First-principles data

At the GFN1-xTB (tight binding) level, tetragonal InGa2As3 in #119 (under biaxial strain of +1.6% in the (001) plane, other dimensions fixed) shows an E_strain of 4.956 meV per atom and an average of the two in-plane principal stresses (tension taken as positive) of 1.945 GPa.
At the GGA-PBE level, monoclinic ordered Hf0.5Ti0.5O2 in #13 (-1% uniaxial strain parallel to [001]) shows an E_strain of 0.915 meV per atom and a uniaxial stress (tension positive) of -2.375 GPa.
According to PET-OMAD-S (machine-learned potential), monoclinic HfWO4 in #7 (+2.25% [001]/[010] shear strain) has an E_strain of 1.234 meV per atom and a shear stress τ of 1.266 GPa.
According to EAM (force field), tetragonal CuFe2Co2Ni7 in #115 (+1.12% [110]/[001] shear strain) has an E_strain of 0.495 meV per atom and a shear stress τ of 1.270 GPa.
At the GGA-PBEsol level, orthorhombic Sr3Fe2O5 in #71 ((001) in-plane biaxial strain of +1%) (remark: doubtful) shows an E_strain of 2.001 meV per atom.
According to PET-OMat-S (machine-learned potential), Ag3PO4 in C2/c (+2% biaxial strain in the (010) plane, other dimensions held) has an E_strain of 4.354 meV per atom and an average of the two in-plane principal stresses (tension taken as positive) of 2.283 GPa.
At the PET-OMAD-S (machine-learned potential) level, Pb2SnTiO6 in R3m (+2% biaxial strain in the (0001) plane, other dimensions held) shows an E_strain of 10.52 meV per atom and an average of the two in-plane principal stresses (tension taken as positive) of 6.175 GPa.
At the GGA-PBE level, CaF2-type nickel disilicide ((111) in-plane biaxial strain of -2%) (remark: doubtful) shows an E_strain of 8.726 meV per atom.
According to MACE-MPA-0 (machine-learned potential), monoclinic Co2PdFe in #11 ((001) in-plane biaxial strain of -2.25%) has an E_strain of 2.994 meV per atom and an average of the two in-plane principal stresses (tension taken as positive) of -2.108 GPa.
At the SevenNet-l3i5 (machine-learned potential) level, monoclinic ScCu2AlO4 in #12 ((001) in-plane biaxial strain of +0.5%) shows an E_strain of 0.514 meV per atom and an average of the two in-plane principal stresses (tension taken as positive) of 1.418 GPa.
At the GGA-PBE level, La2CoAlO6 in P4/mmm (+1% biaxial strain in the (100) plane) shows an E_strain of 2.541 meV per atom and an average of the two in-plane principal stresses (tension taken as positive) of 3.796 GPa.
According to MACE-MPA-0 (machine-learned potential), tetragonal Re2MoO9 in #123 (-1% uniaxial strain parallel to [110]) has an E_strain of 0.833 meV per atom and a uniaxial stress (tension positive) of -1.923 GPa.